{"formula": "amorphous multicomponent oxide with In, Ga and Zn cations in a mole ratio of 1:3:6", "case": "Ga atom (bonded to 4 O at 1.81 to 1.95 Å), quenched structure 4, no defects", "xc": "HSE06 on r²SCAN geometries", "remark": "such values missed their lab check; a learned potential made the glass", "C_Q(⁷¹Ga) [MHz]": 25.9}
{"formula": "amorphous multicomponent oxide with In, Ga and Zn cations in a mole ratio of 1:3:2", "case": "Ga atom (bonded to 4 O; 3.98 Å from the defect) at interstitial H (charge -1; as H on metal; nearest metals Ga at 1.5 Å, Zn at 2.5 Å, In at 2.5 Å, Ga at 3.0 Å and Zn at 3.4 Å)", "xc": "r²SCAN", "remark": "such values missed their lab check; a learned potential made the glass; usually not the lowest form at this charge", "C_Q(⁷¹Ga) [MHz]": -15.3, "ηQ": 0.28}
{"formula": "amorphous InGaZnO4 of low density (5.53 g/cm³)", "case": "Ga atom (bonded to 3 O and 1 H; to 4 O without the defect; 1.70 Å from the defect) at an O vacancy holding one H (charge -1; as H on metal; the missing O was bonded to 1 Ga and 2 Zn; nearest metals Zn at 1.8 Å, Zn at 2.5 Å, Ga at 2.7 Å, Zn at 3.4 Å and Ga at 3.8 Å)", "xc": "HSE06 on r²SCAN geometries", "remark": "such values missed their lab check; a learned potential made the glass; metals trap two of the electrons, and in HSE06 such forms are almost never as stable as charge +1", "C_Q(⁷¹Ga) [MHz]": 20.7}
{"formula": "amorphous Ga-Zn oxide (Ga:Zn = 1:1)", "case": "Ga atom (bonded to 4 O; 3.28 Å from the defect) at an O vacancy (charge 0; the missing O was bonded to 2 Ga and 1 Zn; nearest metals Ga at 1.4 Å, Zn at 1.8 Å, Ga at 2.1 Å, Ga at 3.3 Å and Zn at 3.3 Å)", "xc": "HSE06 on r²SCAN geometries", "remark": "such values missed their lab check; a learned potential made the glass", "C_Q(⁷¹Ga) [MHz]": -16.7}
{"formula": "amorphous indium gallium oxide with an atomic In:Ga ratio of 1:2", "case": "Ga atom (bonded to 5 O; to 6 O without the defect; 3.71 Å from the defect) at an O vacancy (charge 0; the missing O was bonded to 1 In and 2 Ga; nearest metals Ga at 1.4 Å, Ga at 2.0 Å, In at 2.1 Å, Ga at 3.4 Å and Ga at 3.4 Å)", "xc": "r²SCAN", "remark": "such values missed their lab check; a learned potential made the glass; the sign means little, as η is near 1", "C_Q(⁷¹Ga) [MHz]": 15.8, "ηQ": 0.90}
{"formula": "amorphous multicomponent oxide with In, Ga and Zn cations in a mole ratio of 2:1:1", "case": "Ga atom (bonded to 5 O at 1.84 to 2.21 Å), quenched structure 3, no defects", "xc": "r²SCAN", "remark": "such values missed their lab check; a learned potential made the glass", "C_Q(⁷¹Ga) [MHz]": -18.6, "ηQ": 0.78}
{"formula": "amorphous Ga-Zn oxide (Ga:Zn = 5:1)", "case": "Ga atom (with a share of the trapped electrons; neighbours O at 1.90, 1.95 and 2.02 Å; nearest metal Ga at 2.48 Å; 2.84 Å from the defect) at interstitial H (charge -1; as a hydroxyl; nearest metals Ga at 2.5 Å, Ga at 2.6 Å, Ga at 2.6 Å, Ga at 2.7 Å and Ga at 2.8 Å)", "xc": "HSE06 on r²SCAN geometries", "remark": "such values missed their lab check; a learned potential made the glass; metals trap two of the electrons, and in HSE06 such forms are almost never as stable as charge +1", "C_Q(⁷¹Ga) [MHz]": -37.1, "ηQ": 0.54}
{"formula": "amorphous Ga2O3 (a-Ga2O3)", "case": "Ga atom (bonded to 6 O; 3.85 Å from the defect) at an O vacancy (charge 0; the missing O was bonded to 4 Ga; nearest metals Ga at 1.4 Å, Ga at 2.0 Å, Ga at 2.1 Å, Ga at 2.2 Å and Ga at 3.4 Å)", "xc": "r²SCAN", "remark": "such values missed their lab check; a learned potential made the glass", "C_Q(⁷¹Ga) [MHz]": -10.7, "ηQ": 0.85}
{"formula": "amorphous multicomponent oxide with In, Ga and Zn cations in a mole ratio of 2:3:1", "case": "Ga atom (bonded to 5 O; 2.87 Å from the defect) at an O vacancy holding two H (charge +2; as one H on metal and a hydroxyl; the missing O was bonded to 1 In and 2 Ga; nearest metals Ga at 2.0 Å, In at 2.0 Å, Ga at 2.5 Å, Zn at 3.5 Å and Ga at 3.5 Å)", "xc": "r²SCAN", "remark": "such values missed their lab check; a learned potential made the glass", "C_Q(⁷¹Ga) [MHz]": -24.1, "ηQ": 0.47}
{"formula": "amorphous multicomponent oxide with In, Ga and Zn cations in a mole ratio of 2:2:1", "case": "Ga atom (bonded to 4 O; 3.22 Å from the defect) at interstitial H (charge +1; as a hydroxyl; nearest metals In at 2.6 Å, In at 2.8 Å, In at 2.9 Å, In at 3.0 Å and Ga at 3.1 Å)", "xc": "LAK on r²SCAN geometries", "remark": "such values missed their lab check; a learned potential made the glass", "C_Q(⁷¹Ga) [MHz]": -15.3}
{"formula": "amorphous In-Ga oxide (In:Ga = 1:1)", "case": "Ga atom (bonded to 4 O; 2.37 Å from the defect) at interstitial H (charge +1; as a hydroxyl; nearest metals Ga at 2.4 Å, In at 2.7 Å, Ga at 2.8 Å, In at 2.9 Å and In at 3.1 Å)", "xc": "HSE06 on r²SCAN geometries", "remark": "such values missed their lab check; a learned potential made the glass; includes a lasting rearrangement of the glass", "C_Q(⁷¹Ga) [MHz]": 18.2}
{"formula": "amorphous multicomponent oxide with In, Ga and Zn cations in a mole ratio of 3:1:2", "case": "Ga atom (bonded to 4 O at 1.82 to 1.88 Å), quenched structure 7, no defects", "xc": "r²SCAN with semicore states", "remark": "such values missed their lab check; a learned potential made the glass; the sign means little, as η is near 1", "C_Q(⁷¹Ga) [MHz]": -13.9}